Calculated properties

formula	case	functional	remark	result
a-Si<sub>3</sub>N<sub>4</sub> surface bearing 4.3 NH<sub>2</sub> groups and 4.3 NH groups per nm²	reaction Zr(NMe2)4 → ZrC8H24N4* (in which the surface's N-Si bond parts; Zr(NMe2)4 = tetrakis(dimethylamido)zirconium), 1.16 nm² of surface per supercell	r²SCAN+rVV10	one patch of a glass that a learned potential made; the slab has a lower form	d<sub>TS</sub>(N–Si) of the bond formed in the reaction 2.49 Å; N–Si separation at the saddle point for the bond that breaks 2.26 Å; lower limit of the transition-state imaginary frequency 220 cm-1
H-passivated 4H-SiC(0001)	reaction NH3(g) + H* → NH2* + H2(g) (exchange with a surface group; the two bonds swap partners) at a surface Si atom, slab model with a 0.98 nm² lateral cell	r²SCAN+rVV10	-	transition-state interatomic distance of the N–Si bond made in the reaction 1.84 Å; transition-state interatomic distance of the H–H bond made in the reaction 1.13 Å; transition-state interatomic distance of the N–H bond broken in the reaction 1.17 Å; transition-state interatomic distance of the Si–H bond broken in the reaction 2.46 Å; lower bound on the TS imaginary frequency 706 cm-1
otherwise hydrogen-covered silicon (001)-(2×1) surface	reaction NH3(g) → NH2* + H* (dissociative adsorption) at neighbouring atoms of two dimers in one row (bare Si and bare Si), slab model with a 2.36 nm² lateral cell	r²SCAN+rVV10	-	transition-state interatomic distance of the N–Si bond made in the reaction 1.84 Å; transition-state interatomic distance of the H–Si bond made in the reaction 1.85 Å; transition-state interatomic distance of the N–H bond broken in the reaction 1.39 Å; lower bound on the TS imaginary frequency 1274 cm-1